First-principles data

[optB88-vdW//r2SCAN+rVV10] TiN(100) (clean surface), HfCl4 adsorbed on a full inhibitor layer of ethanol (bound by EtOH → C2H5O* + ½ H2; 6.7 per nm²), 1.78 nm² cell (remark: not checked against measurements): molecular adsorption energy (negative if bound) = -0.48 eV
[ωB97M-V//r2SCAN+rVV10] amorphous HfO2 with 6.7 OH/nm², HfCl4 adsorbed on a full inhibitor layer of iodoethane (bound by EtI → C2H5* + I*; 1.7 per nm²), 1.19 nm² cell (remark: not checked against measurements; includes a rearrangement of the surface; one patch of a glass that a learned potential made): molecular adsorption energy (negative if bound) = -1.90 eV
[rev-vdW-DF2//r2SCAN+rVV10] amorphous Al2O3 with 7.2 OH/nm², MoCl5 adsorbed on a full inhibitor layer of benzotriazole (bound by benzotriazole + OH* → C6H4N3* + H2O; 3.6 per nm²), less one molecule per cell,, 1.11 nm² cell (remark: not checked against measurements; one patch of a glass that a learned potential made; the slab has a lower form): molecular adsorption energy (negative if bound) = -1.35 eV
[rev-vdW-DF2//r2SCAN+rVV10] Ru(0001) (clean surface), hexafluoroacetylacetone (enol) adsorbed, 1.01 nm² cell (remark: this method missed its lab check on desorption): molecular adsorption energy (negative if bound) = -2.21 eV
[rev-vdW-DF2//r2SCAN+rVV10] W(110) (clean surface), Mo(CO)6 adsorbed on a full inhibitor layer of pyrrole (bound by pyrrole → C4H4N* + ½ H2; 4.7 per nm²), 1.48 nm² cell (remark: not checked against measurements): molecular adsorption energy (negative if bound) = -0.55 eV
[r2SCAN+rVV10] amorphous Ta2O5 with 4.7 OH/nm², MoO2Cl2 adsorbed on a full inhibitor layer of bis(dimethylamino)dimethylsilane (bound by SiMe2(NMe2)2 + H* → SiC4H12N* + C2H7N; 3.1 per nm²), less one molecule per cell,, 1.27 nm² cell (remark: not checked against measurements; a better pose may have been missed; one patch of a glass that a learned potential made; the slab has a lower form): molecular adsorption energy (negative if bound) = -0.46 eV
[r2SCAN+rVV10] non-crystalline SiO2 with 4.1 OH groups per square nanometre and Mo(=NtBu)2(NMe2) grafted onto O by dimethylamine elimination between Mo(=NtBu)2(NMe2)2 and a surface O-H group, H2 adsorbed, 1.45 nm² cell (remark: not checked against measurements; one patch of a glass that a learned potential made; the slab has a lower form): molecular adsorption energy (negative if bound) = -0.06 eV
[r2SCAN+rVV10] amorphous Si3N4 with 4.3 NH2 and 4.3 NH per nm², methanethiol adsorbed, 1.16 nm² cell (remark: not checked against measurements; one patch of a glass that a learned potential made; the slab has a lower form): molecular adsorption energy (negative if bound) = -0.61 eV
[optB88-vdW//r2SCAN+rVV10] hydroxylated m-ZrO2(-111), bridging OH coverage 4.5 nm⁻², tetrakis(dimethylamido)zirconium adsorbed, 1.33 nm² cell (remark: not checked against measurements; includes a rearrangement of the surface): molecular adsorption energy (negative if bound) = -2.83 eV
[r2SCAN+rVV10] bare Mo(110), MoCl5 adsorbed on a full inhibitor layer of (dimethylamino)trimethylsilane (bound by SiMe3(NMe2) → SiC5H14N* + ½ H2; 2.0 per nm²), 1.54 nm² cell (remark: not checked against measurements; the inhibitors move aside, over an unknown barrier): molecular adsorption energy (negative if bound) = -3.88 eV
[rev-vdW-DF2//r2SCAN+rVV10] Cu(111) (clean surface), Hf(NO3)4 adsorbed on a full inhibitor layer of butanethiol (bound by BuSH → C4H9S* + ½ H2; 6.1 per nm²), less one molecule per cell,, 1.48 nm² cell (remark: not checked against measurements; the adsorbed precursor is ionized, so this holds only at about one per cell): molecular adsorption energy (negative if bound) = -0.86 eV
[r2SCAN+rVV10] Si(100)-(2×1), with one Cl on each dimer atom, tricarbonyl(2,3-dimethylbutadiene)ruthenium adsorbed, 1.18 nm² cell (remark: not checked against measurements): molecular adsorption energy (negative if bound) = -0.53 eV
[RPBE//r2SCAN+rVV10] Co(0001) (clean surface), trimethylaluminium adsorbed, 0.84 nm² cell (remark: not checked against measurements; a lower, reacted state exists; the adsorbed molecule has a nearly broken bond): molecular adsorption energy (negative if bound) = -0.06 eV